Computed values

- PdK₂As₂ [Cmcm, #63]: DFT-r2SCAN volume per atom 28.4 Å3/atom
- pyrite-type ZnSe₂: r2SCAN+rVV10 volume per atom 20.6 Å3/atom